DFT results

[r2SCAN meta-GGA] Al2As3B2In4Sb5 (Imm2, orthorhombic) (remark: doubtful: the cell and its end members may not have kept one structure): In2AlBAs4–In2AlBSb4 mixing energy (Amm2 endmembers as reference) = 63.63 meV/atom
[r2SCAN meta-GGA] In4Al2B2SbAs7 (Cm): In2AlBAs4–In2AlBSb4 mixing energy (Amm2 endmembers as reference) = 17.18 meV/atom